GaN(0001̄) surface with hydrogen adatoms, neutral Ca atom on Ga's site, 0.75 ML H coverage, 1.05 nm² surface cell; rev-vdW-DF2//r²SCAN+rVV10 (remark: r2SCAN+rVV10 missed its lab check; may include the trapping of the dopant's carrier; the polar slab has an unscreened field); energy change on moving the atom from the sixth layer to the second layer: -0.57 eV
unpassivated In₀.₅Ga₀.₅As(110) surface, etch step *Ga + *AsH2 + HF(g) → *Ga-F + AsH3(g) (HF turning AsH2 into AsH3, with its F going to Ga; once the site has reacted with 2 HF), 1.46 nm² surface cell; HSE06-D3(BJ)//r²SCAN+rVV10 (remark: not checked against measurements; a higher saddle may lie on the way; the alloy is an ordered stand-in; the saddle covers only a later part of the step); reaction barrier measured from the adsorbed initial state: 0.61 eV; energy of the transition state with respect to the infinitely separated reactants: 0.09 eV
AuAl2 (Fm-3m), Br trapped at a vacancy of Au; r2SCAN (remark: not checked against measurements; the lowest interstitial has a host atom off its site, which may take a high barrier to reach; in the undisturbed crystal it would dissolve less, bind to vacancies much more strongly and perhaps move faster); log10 of the vacancy-to-host-atom ratio at which half of the bromine is trapped at 100 °C: -44.3; log10 of the vacancy-to-host-atom ratio at which half of the bromine is trapped at 400 °C: -24.7; log10 of the vacancy-to-host-atom ratio at which half of the bromine is trapped at 800 °C: -15.6
the gas-phase oxidative addition Ru(CO)3 + PH3 → RuH(PH2)(CO)3; r²SCAN-D4//ωB97X-D3(BJ) (remark: the same calculation in ωB97M-V missed its lab check on transition metals' reaction enthalpies); ΔH_r(T = 298 K): -174.0 kJ/mol
MgZnO₂ in space group Pmc2₁ with 3.12% Sb substitution on the Mg sublattice, 6.6×10²⁰ cm⁻³, ordered alloy, periodically repeated neutral dopants, lattice constants fixed at the undoped r2SCAN values, no SOC; r2SCAN (remark: not checked against measurements); band velocity at E_F normalised to the undoped value after correction for band folding by the dopant array: 0.85; spectral weight of the band crossing E_F after unfolding: 82 %; antimony admixture in the band at the Fermi energy: 6.6 %; contribution of the replaced host atom to the band at the Fermi surface before doping: 0.3 %
loss of one H atom from adsorbed CH₃C(N)NC to the Al/Ru-terminated RuAl(110) surface, leaving CH₂C(N)NC* and H*; rev-vdW-DF2 (remark: this method missed its lab check); energy barrier for the surface reaction from the adsorbed initial state: 0.99 eV
hexagonal La₂O₃(0001) hydroxylated to 10.0 OH groups per nm², band of the O-H stretch of hydrogen-bonded OH bonded to Hf and two La (one mode per cell) at the reacting site before the step O-HfCl3* + H2O → O-HfCl2(OH)* + HCl (earlier: HfCl4 binds at O-H and loses Cl as HCl), cell area 1.2 nm²; r²SCAN+rVV10 (remark: such values missed their lab check in r2SCAN+rVV10; one of several forms of this termination); band position (harmonic approximation): 3609 cm⁻¹; harmonic vibrational frequency upon H-to-D isotopic substitution: 2627 cm⁻¹
a-GaZnO (Ga:Zn = 1:2), O atom (of those within 4 Å) whose 1s level changes most at an O vacancy holding one H (charge +1); LAK ΔSCF on r²SCAN geometries (remark: not checked against measurements; a learned potential made the glass; some sites include a lasting rearrangement of the glass); 1σ spread of the O 1s core-level binding-energy shift over 21 sites: 0.34 eV
MoSi₂ (I4/mmm, #139), cleavage fracture along a (001) sheet of B_i defects, C11b-type structure, B coverage 2.44 nm⁻² (1 per 4 in-plane primitive cells), neutral supercell, cut across a 1.33 Å interplanar gap, both faces Si-terminated; r²SCAN+rVV10 on r²SCAN geometries (remark: not checked against measurements); change in relaxed cleavage energy per boron atom (energy of segregation from the crystal to the cleaved surface, negative means embrittlement): -2.45 eV; relative change in relaxed work of separation with respect to the pure crystal: -17.5 %; Griffith work of fracture after relaxation (both fracture surfaces together): 4.52 J m-2
reconstructed amorphous HfO₂ with F, recoil ejection of F from the surface, primary knock-on atom F in the topmost position, 1 F–Hf bond to the slab, directed along the normal toward vacuum, 1.19 nm² cell, 0 K; r2SCAN (remark: not checked against measurements; a learned potential made the glass); ΔE for removal of neutral F to infinity (all atoms frozen): 7.32 eV
Al₂SbAs (P4̄m2, #115), Kᵢ defect, atomically ordered alloy; r²SCAN+rVV10 with HSE06 band edges + a hydrogenic model with r²SCAN's band mass (remark: a lower state may be missing; spin-orbit coupling matters here, and is left out); (+1/0) defect level above the top of the valence band: 1.31 eV; (+1/0) defect level below the bottom of the conduction band: 0.02 eV
amorphous Ta2O5 between TiN(001) electrodes with 5.2 more O per nm², Ti atom (bonded to 5 N at 1.99 to 2.16 Å; 2.2 Å from the defect's centre; in the electrode's outer plane) at C on O's site (in the electrode's outer plane) in a stack; r2SCAN (remark: one small model of the interface; includes a wider rearrangement of the stack; atoms move off their sites); net atomic charge of Ti from Bader analysis of the ground state: 1.94 e